- tetragonal CuIr2Ni (No. 99): DFT (r2SCAN) saturation magnetization 0.12 T, spin polarization at the Fermi level -17 %
- triclinic TiRhMnTe4 (No. 1): DFT (r2SCAN) saturation magnetization 0.050 T, spin polarization at the Fermi level 22 %
- monoclinic C14H12CoF2O6 (No. 14): r²SCAN+rVV10 saturation magnetization 0.10 T
- tetragonal Mo2AmTlO8 (No. 126): DFT (r2SCAN) saturation magnetization 0.37 T
- YAm3Ti4O12 (P1): r²SCAN+U saturation magnetization 0.29 T, spin polarization at the Fermi level 73 %
- CeGdS3 (Pnma): DFT (r2SCAN) saturation magnetization 0.10 T
- monoclinic PbAg2TlF8 (No. 10): DFT (r2SCAN) saturation magnetization 0.066 T, spin polarization at the Fermi level -100 %
- Na2UMoO6 (P21/c): r²SCAN+U saturation magnetization 0.18 T